Task: estimate the r²SCAN result for CoNiCuAl3 (Cmcm) (at 3 GPa).
Answer: length of lattice vector a 4.109 angstrom, lattice parameter b 8.401 angstrom, lattice parameter c 8.311 angstrom, calculated density 6.068 g cm⁻³, avg. NN distance r$_{NN}$ 2.421 angstrom and shortest Co nearest-neighbour distance 2.400 angstrom

Q: What does PBEsol give for Sr2HfTiO6 (Amm2) (-2.4% biaxial strain in the (001) plane)?
A: The length of lattice vector a is 7.730 angstrom, the lattice parameter b is 5.559 angstrom, the lattice parameter c is 5.851 angstrom, the calculated density is 6.573 g cm⁻³, the avg. NN distance r$_{NN}$ is 2.053 angstrom and the shortest O nearest-neighbour distance is 1.845 angstrom.

Q: What does PBEsol give for In3PSb2 (P3m1)?
A: The length of lattice vector a is 4.459 angstrom, the lattice parameter c is 10.96 angstrom, the calculated density is 5.447 g cm⁻³ and the avg. NN distance r$_{NN}$ is 2.682 angstrom.

Q: What does PBEsol give for Ti2NbCu3 (P3m1) (at 15 GPa)?
A: The length of lattice vector a is 2.617 angstrom, the lattice parameter c is 13.18 angstrom, the calculated density is 8.055 g cm⁻³, the avg. NN distance r$_{NN}$ is 2.568 angstrom and the average Nb-site bond length (12 nearest neighbors) is 2.714 angstrom.

Q: What does r²SCAN give for LiAlNb$_2$O$_6$ (Pmm2, orthorhombic) (under 2 GPa pressure)?
A: The length of lattice vector a is 2.962 angstrom, the lattice parameter b is 9.578 angstrom, the lattice parameter c is 3.993 angstrom, the calculated density is 4.628 g cm⁻³, the avg. NN distance r$_{NN}$ is 1.847 angstrom and the shortest Li nearest-neighbour distance is 2.159 angstrom.

Task: estimate the PBEsol result for Cd5Zn2SSe6 (R3m) (+1.5% biaxial strain in the (10-10) plane).
Answer: length of lattice vector a 4.142 angstrom, lattice parameter c 73.21 angstrom, calculated density 5.409 g cm⁻³, avg. NN distance r$_{NN}$ 2.536 angstrom, shortest S nearest-neighbour distance 2.529 angstrom and first-shell S bond distance (max.) 2.555 angstrom

Q: What does r²SCAN give for Ru$_3$Ir (P-3m1, trigonal) (+2% (11-20) biaxial strain)?
A: The length of lattice vector a is 2.748 angstrom, the lattice parameter c is 17.57 angstrom, the calculated density is 14.55 g cm⁻³, the avg. NN distance r$_{NN}$ is 2.669 angstrom, the shortest Ir nearest-neighbour distance is 2.684 angstrom and the first-shell Ir bond distance (max.) is 2.824 angstrom.

Q: What does PBE give for FeNiGe (P63/mmc) (+2.4% biaxial strain in the (11-20) plane)?
A: The length of lattice vector a is 4.127 angstrom, the lattice parameter c is 5.226 angstrom, the calculated density is 8.282 g cm⁻³, the avg. NN distance r$_{NN}$ is 2.433 angstrom, the shortest Ni nearest-neighbour distance is 2.344 angstrom and the first-shell Ni bond distance (max.) is 2.740 angstrom.
Experiment gives unstrained FeNiGe (MnGeNi type, hexagonal, P63/mmc) a = 4.016, c = 5.082 Å.